{"formula": "HfBCl", "sg": "#164", "case": "neutral V_Cl defect", "xc": "r²SCAN+rVV10", "E_f(V_X) for the most electronegative element X [eV]": 3.77, "vacancy-induced change in total magnetic moment [μB]": 0.00}
{"formula": "ScTiN₂", "sg": "#166", "case": "neutral V_N defect", "xc": "r²SCAN", "E_f(V_X) for the most electronegative element X [eV]": 3.82, "vacancy-induced change in total magnetic moment [μB]": 0.00}